Relaxed structures from a DFT study of RuO4 adsorbed on Si(110), with one H on each top Si atom

They can include metastable forms and reference structures, such as a clean host or a free molecule. Learned potentials proposed many of the starting structures, and made any amorphous part.

A slab (H24O4RuSi60), relaxed in r2SCAN+rVV10 with the first 24 atoms held:
89
Lattice="11.531 0 0 0 10.8715 0 0 0 27" pbc="T T F"
H 0 0.874 5
H 3.844 0.874 5
H 7.687 0.874 5
H 1.922 3.203 5
H 5.766 3.203 5
H 9.609 3.203 5
H 0 6.309 5
H 3.844 6.309 5
H 7.687 6.309 5
H 1.922 8.639 5
H 5.766 8.639 5
H 9.609 8.639 5
Si 0 0 6.214
Si 3.844 0 6.214
Si 7.687 0 6.214
Si 1.922 4.077 6.214
Si 5.766 4.077 6.214
Si 9.609 4.077 6.214
Si 0 5.436 6.214
Si 3.844 5.436 6.214
Si 7.687 5.436 6.214
Si 1.922 9.513 6.214
Si 5.766 9.513 6.214
Si 9.609 9.513 6.214
Si 0.001 1.361 8.123
Si 3.842 1.355 8.143
Si 7.704 1.359 8.123
Si 1.926 2.722 8.123
Si 5.766 2.692 8.086
Si 9.616 2.729 8.131
Si 0.006 6.811 8.122
Si 7.667 6.779 8.149
Si 9.6 8.127 8.107
Si 1.939 8.173 8.143
Si 5.756 8.16 8.14
Si 3.843 6.788 8.155
Si 1.888 4.119 10.006
Si 5.713 4.057 9.964
Si 9.598 4.097 10.046
Si 11.518 5.476 10.048
Si 9.628 9.453 10.024
Si 7.737 10.835 10.01
Si 11.521 10.837 10.011
Si 3.896 0.05 10.123
Si 3.829 5.449 10.113
Si 7.657 5.419 10.091
Si 1.955 9.541 10.07
Si 5.794 9.521 10.065
Si 7.785 1.265 11.943
Si 11.445 1.33 11.898
Si 1.76 2.721 11.859
Si 5.975 2.723 11.89
Si 3.735 1.52 12.008
Si 9.593 2.748 11.962
Si 7.687 6.748 12.043
Si 0.053 6.816 11.988
Si 9.626 8.108 11.955
Si 1.992 8.195 11.995
Si 5.811 8.17 11.983
Si 3.901 6.808 12.057
O 5.896 3.906 12.991
Si 0.02 0.042 13.841
Si 2.007 9.7 13.82
Si 1.659 3.807 13.912
Si 9.587 4.089 13.895
Si 11.524 5.433 13.886
Si 5.87 9.502 13.923
Si 9.717 9.468 13.857
Si 7.815 10.818 13.904
Ru 4.812 2.435 13.986
Si 4.031 0.1 14.078
H 6.038 1.515 14.077
Si 7.849 5.649 14.135
O 3.217 4.294 14.17
Si 3.962 5.797 14.209
H 8.55 6.708 14.937
H 1.328 2.817 14.968
H 3.06 6.682 15.012
H 7.882 0.84 15.096
H 11.464 0.902 15.053
H 9.68 3.184 15.08
H 11.522 6.282 15.115
H 5.851 8.568 15.094
H 9.787 8.634 15.09
H 2.104 8.916 15.092
O 3.921 1.146 15.303
Si 5.899 5.044 15.319
O 5.525 3.474 15.522
H 6.046 5.662 16.671

A slab (H24Si60), relaxed in r2SCAN+rVV10 with the first 24 atoms held:
84
Lattice="11.531 0 0 0 10.8715 0 0 0 27" pbc="T T F"
H 0 0.874 5
H 3.844 0.874 5
H 7.687 0.874 5
H 1.922 3.203 5
H 5.766 3.203 5
H 9.609 3.203 5
H 0 6.309 5
H 3.844 6.309 5
H 7.687 6.309 5
H 1.922 8.639 5
H 5.766 8.639 5
H 9.609 8.639 5
Si 0 0 6.214
Si 3.844 0 6.214
Si 7.687 0 6.214
Si 1.922 4.077 6.214
Si 5.766 4.077 6.214
Si 9.609 4.077 6.214
Si 0 5.436 6.214
Si 3.844 5.436 6.214
Si 7.687 5.436 6.214
Si 1.922 9.513 6.214
Si 5.766 9.513 6.214
Si 9.609 9.513 6.214
Si 0.001 1.363 8.127
Si 3.844 1.363 8.134
Si 7.686 1.363 8.127
Si 1.923 2.727 8.144
Si 5.764 2.727 8.145
Si 9.609 2.719 8.128
Si 0.005 6.791 8.129
Si 3.844 6.797 8.105
Si 7.682 6.791 8.129
Si 9.609 8.136 8.117
Si 1.925 8.155 8.128
Si 5.763 8.155 8.128
Si 0.001 5.43 10.049
Si 7.686 5.43 10.049
Si 3.844 5.471 10.031
Si 1.923 9.522 10.044
Si 5.765 9.522 10.044
Si 9.609 9.486 10.03
Si 7.701 10.853 10.026
Si 11.517 10.853 10.026
Si 3.844 0.016 10.064
Si 1.925 4.08 10.081
Si 5.763 4.08 10.081
Si 9.609 4.073 10.051
Si 3.844 6.877 11.925
Si 7.712 1.315 11.95
Si 11.507 1.315 11.95
Si 3.844 1.37 11.999
Si 1.872 2.682 12.001
Si 5.816 2.682 12.001
Si 9.609 2.702 11.962
Si 0.001 6.792 11.966
Si 7.687 6.792 11.966
Si 9.609 8.148 11.965
Si 1.903 8.182 11.976
Si 5.784 8.182 11.976
H 3.844 4.184 12.121
Si 3.844 5.031 13.367
Si 1.819 4.031 13.94
Si 5.869 4.031 13.939
Si 9.609 4.076 13.872
Si 7.716 5.448 13.893
Si 11.503 5.448 13.893
Si 1.915 9.527 13.897
Si 5.773 9.527 13.897
Si 9.609 9.495 13.89
Si 3.844 10.859 13.896
Si 7.704 10.853 13.884
Si 11.515 10.853 13.884
H 3.844 0.861 15.111
H 7.718 0.881 15.079
H 11.5 0.881 15.079
H 9.609 3.214 15.093
H 7.741 6.325 15.103
H 11.477 6.325 15.103
H 1.916 8.631 15.095
H 5.772 8.632 15.095
H 9.609 8.607 15.092
H 1.854 3.232 15.199
H 5.834 3.232 15.199
